First-principles data

Sr3BiAs (Pmmn), mobile electrons / r²SCAN + SOC (remark: The undoped crystal's own electrons and holes change the coefficient by 10 μV/K or more up to 10¹⁸ per cm³ at 900 K, and the second set's often at heavier doping and lower temperature too. Those values hang on the gap, and on giving electrons and holes the same relaxation time. r2SCAN usually makes a gap too narrow. HSE06 gives these bands a gap of 0.89 eV) / peak τ-scaled power factor σS²/τ at room temperature under the constraint abs(S) ≥ 100 μV K⁻¹ 15 ×10¹⁰ W/(m K² s)